germanium selenide (GeSe) (Cmcm) by r2SCAN+rVV10 -> conduction-band effective mass along b 0.10 m₀, electron m* (∥ a) 1.3 m₀, electron mass parallel to the c-axis 1.6 m₀
K₂Ge(IO₃)₆ (R3̄) by r2SCAN -> electron effective mass in the ab plane 1.2 m₀, electron mass parallel to the c-axis 1.5 m₀
Li4PbPtO6 (C2) by r2SCAN -> conduction-band effective mass along b 0.75 m₀, effective mass of electrons at an angle of 6° to [101] 0.77 m₀, effective mass of electrons at an angle of 4° to [101̄] 0.93 m₀
LaScS₃ (Pnma) by r2SCAN -> conduction-band effective mass along b 0.44 m₀, electron m* (∥ a) 0.54 m₀, electron mass parallel to the c-axis 0.71 m₀